We ran GGA-PBEsol on a random distribution of zirconium vacancies in ZrSi2 (space group #63) (5.9 per 100 lattice sites, or 18% of the Zr sites) and found that its shortest distance from Zr to the nearest Zr is 3.35 Å, its shortest distance from Zr to the nearest Si is 2.59 Å and its shortest distance from Si to the nearest Si is 2.29 Å.